compound  case  theory  remark  E_t − E_v (+3/+2), 4H-SiC [eV]
V_Si + H near the SiO2/4H-SiC interface (polar faces)  0.7 Å deep in 4H-SiC, interface 1, Si-face (0001) 4H-SiC/SiO2  HISS  one site in one model; a metastable level in HSE06; the passivant doesn't stay bonded at the defect; the defect moves or rebonds away from this site; includes a wider rearrangement of the stack; its depth differs with its charge; the same calculation in HSE06 missed its lab check  1.31